Simulation summary

[r2SCAN+U with HSE06's shift] Si-Al-La-O-N glass (cation ratio Si:Al:La = 59:28:13, N/(N+O) = 0.26) (remark: a learned potential made the glass): computed Tauc gap = 5.060 eV, refractive index at 633 nm = 1.761
[HSE06] monoclinic Ga2O3, vacancy-hafnium pair (V(O)–Hf(Ga)) (remark: Hf_Ga–v_O(+3) is lower with its parts further apart): binding energy of the complex ((Hf(Ga)-V(O)) (q = +3) formed from Hf(Ga) (q = +1) + V(O) (q = +2), positive means attraction) = -1.14 eV
[r2SCAN+SOC] VPd14Ga (P4/mmm): local orbital moment on V for spin quantisation along the a axis = 0.015 μB
[r2SCAN with HSE06 band edges] Sc2Pt/ZnS(001) interface (remark: this method failed its lab check): n-SBH = 0.77 eV, p-SBH = 2.59 eV
[r2SCAN] Cu3La4Si (Pmm2): EFG Vzz (Si) = -1.26 ×10²¹ V/m², asymmetry parameter η of the Si EFG tensor = 0.54
[r2SCAN+SOC] Al6Fe5Zn (Cmmm): magnetocrystalline anisotropy coefficient = 0.16 MJ/m³, E_MCA = 0.032 meV per magnetic atom, μ₀H_a = 1.7 T, magnetic hardness parameter = 1.90, theoretical limit of the magnetic energy product (BH)_max = 11 kJ/m³
[r2SCAN] O6Ti2Zr (Cm): m*_pol (electron) = 7.1 mₑ
[r2SCAN+SOC] Co2IrNi2 (C2/m): mL(Co) with the spin axis along [0.12 0 1] = 0.102 μB, mL(Ni) with the spin axis along [0.12 0 1] = 0.035 μB, mL(Ir) with the spin axis along [0.12 0 1] = 0.115 μB, mL(Co) with the spin axis along [1 0 0.86] = 0.099 μB, mL(Ni) with the spin axis along [1 0 0.86] = 0.046 μB, mL(Ir) with the spin axis along [1 0 0.86] = 0.116 μB
[r2SCAN] Al3CuP2Se2 (P-4m2) (remark: signs depend on the cell's orientation): EO coefficient r51 = -0.39 pm/V, EO coefficient r13 = -0.07 pm/V
[r2SCAN] IrLa2Rh3Sn4 (P-4m2): EFG Vzz (Ir) = 0.71 ×10²¹ V/m², asymmetry parameter η of the Ir EFG tensor = 0.00
[HSE06+SOC] AgV3O8 (P21/m): thermopower of the undoped material at 900 K assuming DOS-proportional scattering = -1152 μV/K
[HSE06] Ba4GdMn3O12 (R-3m): computed VBM–CBM gap = 0.3 eV
[r2SCAN] Ca2Ga3PdZn4 (P-4m2): stiffness matrix element C44 = 11.9 GPa
[GW (G0W0@r2SCAN)] BLaN2 (P-1): computed VBM–CBM gap = 3.4 eV
[r2SCAN+SOC] AsBe2P3Si2 (C2): intrinsic S at 600 K = -11 μV/K
[r2SCAN+SOC] CaHfIrO6 (P-31c): mL(Ir) with the spin axis along [0.16 0 1] = -0.029 μB, mL(O) with the spin axis along [0.16 0 1] = 0.011 μB, orbital magnetic moment of iridium with spins along [120] = -0.019 μB, orbital magnetic moment of oxygen with spins along [120] = 0.012 μB
[r2SCAN with independent particles and G0W0's gap, where absorption reaches 1 per μm] pyrite FeS2, on the r2SCAN structure: computed optical gap E_opt = 1.81 eV
[r2SCAN] CuAuSn3 (P-1), 197Au Mössbauer spectrum: nuclear quadrupole splitting of Au = -0.65 mm/s, EFG Vzz (Au) = -6.11 ×10²¹ V/m², asymmetry parameter η of the Au EFG tensor = 0.23
[r2SCAN+SOC] CrCu5Ga2 (P4/mmm): local orbital moment on Cr for spin quantisation along the a axis = -0.013 μB, Cr orbital moment for magnetization along the c axis = -0.011 μB
[r2SCAN] IrMgRhTa (I-4m2): EFG Vzz (Ta) = -2.71 ×10²¹ V/m²
[r2SCAN] Cr3Ir4Rh (I4/mmm): EFG Vzz (Ir) = 6.48 ×10²¹ V/m², asymmetry parameter η of the Ir EFG tensor = 0.48, Ir quadrupolar coupling constant CQ (absolute value) = 128 MHz, highest ν_NQR(Ir) = 66.4 MHz
[r2SCAN+rVV10] MgMoO6Te (P2_12_12), at 300 K: ω at 50% κph accumulation = 55 cm^-1, ω at 90% κph accumulation = 192 cm^-1
[r2SCAN] AgO7P2Sc (C2), at 300 K: percentage share of four-phonon interactions in the scattering of heat-conducting phonons = 16
[r2SCAN] IrRhTa (P6_3/mmc): EFG Vzz (Ir) = -14.3 ×10²¹ V/m², asymmetry parameter η of the Ir EFG tensor = 0.00, Ir quadrupolar coupling constant CQ (absolute value) = 282 MHz, highest ν_NQR(Ir) = 141 MHz
[r2SCAN] AuCuZn2 (I-4m2), Au-197 Mossbauer data: nuclear quadrupole splitting of Au = -1.50 mm/s, EFG Vzz (Au) = -14.1 ×10²¹ V/m², asymmetry parameter η of the Au EFG tensor = 0.00
[r2SCAN] VCrPd4 (P4/mmm): Drude plasma frequency = 3.51 eV, resistivity–mean free path product (ρλ) = 13.4 ×10⁻¹⁶ Ω m², lowest free-carrier plasma energy = 2.17 eV, highest plasma frequency ωp in any direction = 4.02 eV, electrical resistivity times electron mean free path (ρ·λ) for transport along the best axis = 10.6 ×10⁻¹⁶ Ω m²
[r2SCAN] AuPd6Ti (P4/mmm): Au quadrupolar coupling constant CQ (absolute value) = 38.4 MHz, highest ν_NQR(Au) = 19.2 MHz
[r2SCAN+SOC] ScFe2Si2 (I4/mmm): magnetocrystalline anisotropy coefficient = -0.18 MJ/m³, E_MCA = -0.041 meV per magnetic atom
[r2SCAN+rVV10] Cs2HgS2 (Pbam): EFG Vzz (Hg) = -79.2 ×10²¹ V/m², asymmetry parameter η of the Hg EFG tensor = 0.00
[r2SCAN+rVV10 with HSE06 band edges] tetragonal MoSi2(001) on a cubic BAs(100) substrate (remark: this method failed a lab check: a barrier's change between two metals on one substrate): n-SBH = 1.37 eV, p-SBH = 0.38 eV
[r2SCAN] AuCTi2Zr (P4/mmm): EFG Vzz (Au) = 3.47 ×10²¹ V/m², asymmetry parameter η of the Au EFG tensor = 0.00, Au quadrupolar coupling constant CQ (absolute value) = 45.9 MHz, highest ν_NQR(Au) = 22.9 MHz
[r2SCAN] Al3SiY3 (Imm2): Drude plasma frequency = 2.76 eV, Fermi velocity vF (rms) = 3.92 ×10⁵ m/s, resistivity–mean free path product (ρλ) = 26.1 ×10⁻¹⁶ Ω m², lowest free-carrier plasma energy = 1.59 eV, highest plasma frequency ωp in any direction = 3.48 eV, electrical resistivity times electron mean free path (ρ·λ) for transport along the best axis = 17.2 ×10⁻¹⁶ Ω m²